Relaxed structures from a DFT study of the reaction Zr-O + H2 → Zr-H + H-O of one molecule with one Zr-O bond in amorphous Zr2Al2O7

They can include metastable forms, forms that only their symmetry keeps from distorting, and reference structures, such as a clean host or a free molecule. Many lattices were held, and may come from another functional. Learned potentials proposed many of the starting structures, and made any amorphous part.

A cell of the film with the gas or its products, at a minimum along the reaction's path (20 Al, 2 H, 70 O and 20 Zr atoms), relaxed in r2SCAN+rVV10:
112
Lattice="10.9056 -0.0565 -0.1702 -0.058 10.5838 0.0321 -0.1712 0.032 10.5591" pbc="T T T"
O 9.125 2.944 -0.121
O 3.417 4.911 0.117
Al 2.305 9.431 0.141
Zr 4.065 6.932 0.172
O 6.01 6.246 0.256
Zr 9.924 5.351 0.351
O 6.194 3.669 0.493
O 0.641 4.038 0.626
O 4.076 8.989 0.673
O 9.193 0.017 1.013
O 8.775 6.992 1.032
Zr 6.977 10.105 1.179
O 2.324 6.857 1.309
Zr 10.499 2.466 1.387
Zr 4.967 2.078 1.464
O 7.391 1.76 1.675
Al 6.098 5.033 1.655
O 3.273 0.918 1.803
Zr 2.142 4.867 1.817
O 6.522 8.248 1.941
O 2.059 9.376 1.977
O 9.236 3.887 2.243
O 5.486 0.159 2.27
O 4.653 5.872 2.314
O 0.416 0.821 2.37
O 3.409 3.319 2.351
O 0.187 5.926 2.43
Al 3.847 9.788 2.411
Zr 1.167 7.821 2.747
Zr 8.406 7.747 2.845
O 10.304 8.745 2.806
Al 9.757 10.47 2.786
O 7.104 5.916 2.942
O 5.846 3.506 2.973
O 0.852 3.333 3.098
O 8.05 9.862 3.132
Al 5.544 7.171 3.295
Zr 2.128 1.51 3.362
Zr 7.648 2.559 3.525
O 4.185 8.339 3.546
O 9.472 1.474 3.76
O 2.619 5.518 3.828
Zr 10.364 4.59 3.907
O 3.321 -0.004 4.219
Zr 4.243 4.234 4.171
O 9.325 6.567 4.25
O 6.918 7.853 4.479
O 6.681 1.195 4.658
O 3.256 2.536 4.745
O 8.439 4.082 4.697
O 1.577 7.969 4.716
O 5.379 5.865 4.942
O 0.95 0.815 5.149
Zr 7.123 9.812 5.125
Zr 7.506 5.87 5.2
Al 3.53 8.995 5.17
Al 10.386 1.668 5.324
O 0.566 5.786 5.427
Al 2.308 6.397 5.353
O 9.265 9.301 5.493
Zr 4.678 1.299 5.623
O 5.412 3.305 5.728
O 5.146 9.795 5.67
O 0.04 3.391 5.755
Zr 10.47 7.608 5.906
O 3.621 7.42 6.195
O 2.878 5.014 6.427
O 9.183 1.225 6.545
Al 1.758 0.431 6.681
O 8.969 6.424 6.689
O 2.39 9.408 6.729
O 7.059 4.743 6.98
Zr 4.915 5.811 7.096
O 3.273 1.22 7.172
Zr 0.962 4.647 7.209
O 7.415 9.691 7.159
Al 9.159 10.043 7.245
Al 6.19 3.173 7.403
O 6.331 7.181 7.351
O 5.697 1.44 7.45
O 0.858 6.826 7.52
O 10.378 8.785 7.668
O 0.594 1.23 7.766
Al 8.514 5.236 7.907
Al 3.243 8.247 7.859
O 9.979 4.183 8.024
Al 6.362 8.728 8.153
O 4.879 4.092 8.276
Zr 9.481 2.164 8.441
O 4.68 9.3 8.367
O 7.507 2.774 8.581
O 1.985 3.336 8.642
O 3.999 6.721 8.653
O 9.13 0.183 8.882
Zr 4.488 0.668 8.868
H 1.913 5.78 8.913
Al 0.462 7.929 9.046
Al 1.55 1.687 9.187
H 1.47 5.353 9.339
Al 3.559 3.821 9.391
O 2.235 8.203 9.362
O 8.148 5.738 9.514
O 2.504 0.264 9.574
O 7.011 8.695 9.818
O -0.165 6.607 10.008
O 3.89 2.281 10.139
O 6.098 0.969 10.253
O 0.1 1.565 10.257
Al 10.095 10.457 10.285
Al 7.202 2.549 10.425
Al 7.312 7.061 10.371
O 0.313 9.231 10.414

A cell of the film after the reaction (20 Al, 2 H, 70 O and 20 Zr atoms), relaxed in r2SCAN+rVV10:
112
Lattice="10.9056 -0.0565 -0.1702 -0.058 10.5838 0.0321 -0.1712 0.032 10.5591" pbc="T T T"
O 9.115 3.041 -0.127
O 3.354 4.946 0.052
Zr 4.002 6.956 0.092
Al 2.333 9.491 0.148
Al 7.404 7.239 0.205
O 5.917 6.314 0.333
O 6.199 3.707 0.497
Zr 9.839 5.353 0.452
O 0.624 4.042 0.622
O 4.114 9.002 0.646
O 9.276 0.065 1.02
O 8.941 7.078 1.158
Zr 7.093 10.181 1.155
Zr 10.525 2.47 1.347
O 2.356 6.863 1.321
Zr 5.016 2.059 1.464
O 7.46 1.796 1.655
Al 6.074 5.024 1.667
O 3.359 0.884 1.789
Zr 2.147 4.853 1.784
O 6.756 8.224 1.808
O 2.124 9.38 1.988
O 9.294 3.933 2.234
O 5.577 0.135 2.269
O 0.485 0.832 2.313
O 3.436 3.296 2.312
O 4.649 5.764 2.429
O 0.252 5.92 2.444
Al 3.939 9.765 2.384
Zr 1.215 7.83 2.746
Al 9.841 10.505 2.797
O 7.124 5.909 2.915
Zr 8.509 7.824 2.946
O 10.388 8.797 2.881
O 5.892 3.459 2.991
O 0.894 3.309 3.062
O 8.119 9.908 3.179
Zr 2.18 1.485 3.318
Al 5.577 7.072 3.372
Zr 7.687 2.503 3.537
O 4.316 8.326 3.502
O 9.548 1.494 3.741
O 2.595 5.432 3.838
Zr 10.466 4.588 3.882
Zr 4.257 4.207 4.15
O 9.383 6.516 4.248
O 3.319 10.546 4.249
O 6.968 7.84 4.481
O 6.732 1.168 4.697
O 3.297 2.495 4.715
O 8.513 4.014 4.686
O 1.794 7.951 4.651
O 5.435 5.863 4.948
O 0.999 0.814 5.09
Zr 7.565 5.747 5.103
Al 3.57 8.923 5.116
Zr 7.176 9.794 5.178
Al 10.438 1.66 5.324
Al 2.346 6.348 5.353
O 0.586 5.828 5.471
O 9.398 9.334 5.535
Zr 4.706 1.256 5.612
O 5.437 3.276 5.71
O 0.102 3.395 5.697
O 5.199 9.75 5.668
Zr 10.443 7.554 6.026
O 3.719 7.368 6.182
O 2.909 4.97 6.418
O 9.208 1.294 6.544
Al 1.818 0.31 6.579
O 8.777 6.621 6.627
O 2.448 9.312 6.683
O 6.989 4.788 6.943
O 3.281 1.155 7.145
Zr 4.917 5.78 7.092
Zr 0.965 4.545 7.225
O 7.509 9.612 7.191
Al 9.28 10.087 7.282
Al 6.183 3.169 7.382
O 5.699 1.428 7.453
O 0.613 0.787 7.73
O 0.871 6.697 7.654
O 6.481 7.043 7.786
Al 3.289 8.227 7.845
O 10.329 8.673 7.787
H 0.119 2.966 7.928
Al 7.981 5.835 8.014
O 9.705 4.69 8.088
O 4.885 4.096 8.26
Al 6.459 8.736 8.282
Zr 9.413 2.283 8.441
O 4.747 9.266 8.38
O 7.447 2.832 8.596
O 2.082 3.322 8.621
O 3.954 6.688 8.607
H 10.182 5.353 8.673
O 9.117 0.276 8.883
Zr 4.495 0.659 8.882
Al 1.472 1.649 9.015
Al 0.499 7.858 9.126
Al 3.599 3.811 9.406
O 2.271 8.243 9.366
O 2.528 0.341 9.609
O 8.04 5.946 9.742
O 7.093 8.835 9.934
O -0.12 6.482 10.025
O 4.014 2.298 10.143
O 0.094 1.607 10.182
Al 10.131 10.486 10.24
O 6.146 0.988 10.256
Al 7.199 2.602 10.412
O 0.335 9.228 10.448

A cell of the film with the gas or its products, at a minimum along the reaction's path (20 Al, 2 H, 70 O and 20 Zr atoms), relaxed in r2SCAN+rVV10:
112
Lattice="10.7148 -0.112 -0.1172 -0.1106 10.9551 0.1812 -0.1167 0.1838 10.5795" pbc="T T T"
O 4.904 0.713 0.077
O 9.442 2.354 0.06
O 8.872 7.189 0.192
Zr 9.902 0.191 0.412
O 1.401 7.488 0.548
O 6.911 5.324 0.562
O 9.534 4.988 0.896
Zr 3.046 0.26 0.984
O 3.636 8.952 1.016
Al 5.329 4.984 1.349
O 2.778 5.149 1.276
H 7.027 1.262 1.396
O 0.86 3.183 1.361
Al 8.209 6.123 1.52
H 6.813 0.561 1.561
O 7.592 3.029 1.614
O 0.957 10.856 1.604
O 4.782 6.597 1.668
Zr 5.542 8.435 1.836
O 9.587 9.299 1.944
Zr 9.639 3.264 2.132
Zr 2.774 7.045 2.162
O 9.755 1.116 2.256
O 3.245 2.221 2.332
O 7.418 7.481 2.472
Zr 2.161 3.886 2.798
Al 0.489 9.643 2.769
O 5.271 4.182 2.892
O 6.438 9.81 2.989
O 8.196 5.02 3.079
O 3.216 10.799 3.206
O 1.759 8.574 3.278
Zr 6.798 3.187 3.502
O 0.208 4.359 3.54
O 5.694 1.438 3.561
O 4.262 8.04 3.636
Zr 8.38 8.986 3.551
Al 3.898 1.382 3.735
O 2.445 5.813 3.781
Al 9.586 0.864 3.999
O 9.001 2.606 4.08
O 10.504 10.143 4.175
Al 3.118 9.37 4.253
Al 6.217 10.879 4.439
Al 8.247 5.93 4.549
O 8.05 10.884 4.497
O 9.259 7.398 4.58
O 1.901 2.868 4.701
O 6.568 6.063 5.138
O 4.688 9.974 5.078
O 7.208 8.722 5.35
Zr 0.016 3.554 5.377
O 10.581 1.123 5.521
O 3.797 1.443 5.504
Zr 5.394 7.784 5.464
O 6.87 3.354 5.588
Al 2.383 5.983 5.575
O 9.347 5.228 5.778
O 3.876 4.75 5.856
O 2.15 9.756 5.853
Al 0.462 10.449 5.942
O 6.44 0.555 6.003
O 1.11 7.249 6.11
O 3.488 7.372 6.146
Al 10.1 7.202 6.203
O 1.367 4.694 6.339
Zr 2.888 3.063 6.62
Zr 5.731 4.774 6.636
O 9.902 9.076 6.672
Zr 7.567 9.854 7.028
Zr 4.416 10.906 7.026
O 9.321 2.966 7.056
Al 2.275 8.317 7.061
O 5.565 9.09 7.099
Zr 7.212 2.114 7.264
Al 10.285 1.401 7.397
O 8.684 0.576 7.498
O 5.202 2.891 7.469
Al 9.072 4.819 7.514
O 5.628 6.568 7.518
O 1.127 2.49 7.714
O 0.688 10.906 7.721
O 9.672 6.586 7.86
O 3.362 1.253 7.992
O 7.373 4.406 8.04
O 6.088 0.213 8.325
O 3.494 9.163 8.279
Al -0.075 9.476 8.438
O 3.218 4.112 8.521
O 7.543 8.572 8.494
O 1.18 8.244 8.595
Al 1.794 0.913 8.809
Zr 5.254 8.009 8.81
O 9.641 4.513 9.164
O 0.031 1.272 9.42
Zr 4.378 2.635 9.407
O 6.74 2.334 9.522
O 3.56 7.034 9.639
O 1.252 5.245 9.748
O 9.773 9.52 9.768
Zr 10.478 6.546 9.863
Al 6.432 0.612 10.026
Zr 0.501 3.323 9.956
Al 3.045 5.321 9.951
Al 2.455 8.664 9.98
O 2.064 10.452 10.012
O 2.392 2.078 10.187
Zr 7.849 3.983 10.194
Al 8.077 8.906 10.157
O 4.563 4.321 10.533
O 6.199 8.629 10.554
O 7.755 10.667 10.663

A cell of the film after the reaction (20 Al, 2 H, 70 O and 20 Zr atoms), relaxed in r2SCAN+rVV10:
112
Lattice="10.7148 -0.112 -0.1172 -0.1106 10.9551 0.1812 -0.1167 0.1838 10.5795" pbc="T T T"
O 4.883 0.744 0.147
O 9.454 2.449 0.075
O 8.807 7.312 0.105
O 7.754 10.643 0.205
Zr 9.871 0.328 0.441
O 1.378 7.525 0.548
O 7.037 5.396 0.644
O 9.622 5.129 0.902
Zr 2.929 0.241 0.977
O 3.578 8.978 0.975
O 0.878 3.267 1.332
Al 5.441 5.032 1.35
O 2.762 5.164 1.254
O 7.605 2.992 1.616
Al 8.398 6.347 1.612
O 4.766 6.619 1.572
O 0.802 10.545 1.574
Zr 5.483 8.442 1.755
H 9.114 9.966 1.98
Zr 9.657 3.385 2.138
Zr 2.758 7.043 2.137
H 6.811 10.747 2.084
O 9.972 1.273 2.26
O 3.236 2.233 2.337
O 7.283 7.598 2.437
O 9.88 7.835 2.524
Al 0.379 9.237 2.718
O 6.426 10.101 2.707
Zr 2.173 3.899 2.801
O 5.331 4.224 2.885
O 8.258 5.121 3.092
O 3.148 10.814 3.16
O 1.841 8.509 3.319
O 5.717 1.413 3.534
Zr 6.811 3.142 3.49
Zr 8.461 8.917 3.533
O 0.236 4.389 3.561
O 4.334 8.113 3.579
Al 3.922 1.356 3.707
O 2.482 5.82 3.773
Al 9.616 0.887 3.925
O 8.988 2.647 4.06
O 10.453 10.035 4.092
Al 3.091 9.404 4.239
Al 6.248 10.827 4.445
O 8.08 10.927 4.394
Al 8.233 5.889 4.643
O 1.89 2.897 4.716
O 8.947 7.461 4.972
O 6.919 9.008 5.038
O 4.602 10.087 5.026
O 6.533 6.089 5.159
Zr 0.001 3.562 5.389
Zr 5.338 7.762 5.42
O 10.551 1.108 5.47
O 3.815 1.521 5.476
O 6.844 3.382 5.588
Al 2.328 6.034 5.558
O 9.342 5.131 5.794
O 2.094 9.815 5.825
O 3.85 4.829 5.897
Al 0.4 10.453 5.887
O 6.452 0.584 5.974
O 1.044 7.301 6.124
O 3.416 7.47 6.058
O 1.349 4.737 6.333
Al 10.055 7.297 6.332
Zr 2.873 3.109 6.603
Zr 5.709 4.798 6.655
O 9.849 9.16 6.729
Zr 7.571 9.891 6.922
Al 2.216 8.393 7.034
O 5.561 9.114 7.011
Zr 4.382 10.955 6.971
O 9.274 2.948 7.092
Zr 7.188 2.146 7.258
Al 10.257 1.411 7.39
O 8.646 0.572 7.49
O 5.171 2.938 7.482
Al 9.05 4.824 7.53
O 5.552 6.61 7.506
O 1.098 2.531 7.655
O 0.656 10.966 7.698
O 9.609 6.595 7.898
O 3.343 1.302 7.974
O 7.347 4.444 8.051
O 3.463 9.223 8.208
O 6.021 0.244 8.284
O 7.514 8.684 8.44
Al -0.112 9.596 8.506
O 3.172 4.128 8.575
O 1.116 8.328 8.589
Zr 5.205 8.09 8.746
Al 1.774 0.966 8.774
O 9.614 4.544 9.181
O 0.017 1.345 9.403
Zr 4.345 2.686 9.433
O 6.697 2.375 9.51
O 3.517 7.103 9.598
O 1.241 5.315 9.723
O 9.673 9.698 9.807
Zr 0.508 3.395 9.936
Zr 10.421 6.557 9.905
Al 6.338 0.658 9.955
Al 3.042 5.381 9.963
Al 2.4 8.686 9.968
O 2.016 10.483 9.966
Al 7.999 9.029 10.116
O 2.362 2.083 10.194
Zr 7.813 4.03 10.223
O 4.633 4.403 10.518
O 6.137 8.755 10.483
